Simulation summary

tetragonal Zn2KO2 (I4/mmm, no. 139) by r2SCAN -> contrast of the reflectance between polarisations at 633 nm 5 points, mean ε2 of the transitions between bands from 800 to 2500 nm 0.2, mean absorption of a small sphere in water from 700 to 1350 nm 35.2 μm² per μm³, mean absorption of a small sphere in water from 400 to 700 nm 9.3 μm² per μm³